Q: What does r2SCAN+rVV10 give for H-terminated 4H-SiC(000-1) (one H per top C atom) after adsorption of 1.0 HCl per nm² (lateral cell area of 0.98 nm²) (remark: a rebuilt layer, which a real surface needn't reach; from a provisional projection; on the hexagonally stacked one of this polytype's two terraces)?
A: The mean ICOHP of the intact Si–C back bonds before modification, for surface Si bonded to 1 Cl of the added atoms is -7.27 eV and the mean ICOHP of the intact Si–C back bonds after modification, for surface Si bonded to 1 added Cl is -7.30 eV.